Calculated properties

compound	system	method	remark	isotropic ⁶⁷Zn hyperfine coupling [MHz]	principal ⁶⁷Zn hyperfine value (smallest in size) [MHz]	principal ⁶⁷Zn hyperfine value (middle in size) [MHz]	principal ⁶⁷Zn hyperfine value (largest in size) [MHz]
InGaZnO4 in the amorphous state	Zn atom (neighbours O at 1.94, 1.95, 1.97 and 2.05 Å; nearest metal Ga at 3.07 Å; 2.74 Å from the defect) at interstitial H (charge 0; as H on metal; nearest metals Zn at 1.8 Å, Zn at 2.7 Å, Ga at 3.0 Å, Ga at 3.3 Å and Ga at 3.3 Å)	DFT-r2SCAN	a learned potential made the glass; the isotropic part lacks core polarization; this form is never the stable one in HSE06	-5.5	-5.0	-5.6	-5.7